Calculated properties

1. Hf3Zr3PtNi (space group R3): r²SCAN density of states within about 0.2 eV of the Fermi level 1.106 states/eV per atom
2. MnCo2Sn (space group Fm-3m): OFR2 density of states within about 0.2 eV of the Fermi level 0.337 states/eV per atom, mean Fermi velocity 5.322 10⁵ m/s, spin polarisation near the Fermi level 75.49 %, largest spin moment on one atom 3.223 μB [expt.: ordered moment = 3.6 μB (L2_1, for Mn)]
3. GeHfSi<sub>2</sub>W<sub>2</sub> (space group Amm2): PBEsol density of states within about 0.2 eV of the Fermi level 0.471 states/eV per atom
4. AgCSc<sub>2</sub>Sn (space group P4/mmm): HSE06 density of states within about 0.2 eV of the Fermi level 0.267 states/eV per atom
5. Cl<sub>6</sub>NaSmTl<sub>2</sub> (space group Fm-3m): PBEsol density of states within about 0.2 eV of the Fermi level 1.109 states/eV per atom, spin polarisation near the Fermi level 100 %, largest spin moment on one atom 5.037 μB
6. HgPbTe<sub>2</sub> (space group Amm2): MS-PBEl density of states within about 0.2 eV of the Fermi level 0.569 states/eV per atom
7. Cl<sub>6</sub>CoCr (space group R-3): LDA density of states within about 0.2 eV of the Fermi level 0.814 states/eV per atom, spin polarisation near the Fermi level -96.35 %, largest spin moment on one atom 2.384 μB
8. Cu<sub>3</sub>NiPd (space group C2/c): HSE06 density of states within about 0.2 eV of the Fermi level 0.352 states/eV per atom
9. WCo (space group Pm-3m): r²SCAN (remark: not the ground state) density of states within about 0.2 eV of the Fermi level 0.666 states/eV per atom, mean Fermi velocity 4.974 10⁵ m/s, spin polarisation near the Fermi level 14.77 %, elastic constant C11 266.0 GPa, elastic constant C12 275.3 GPa, elastic constant C44 171.1 GPa
10. NbRh (space group Cmmm): PBEsol+SOC density of states within about 0.2 eV of the Fermi level 0.925 states/eV per atom, mean Fermi velocity 3.826 10⁵ m/s
11. CuCo2CrO4 (space group C2/m): r²SCAN density of states within about 0.2 eV of the Fermi level 0.099 states/eV per atom, spin polarisation near the Fermi level -3.73 %, largest spin moment on one atom 3.696 μB
12. Rb2NbCl6 (space group Fm-3m), on the lattice of Rb2NbBr6: BEEF-vdW density of states within about 0.2 eV of the Fermi level 1.559 states/eV per atom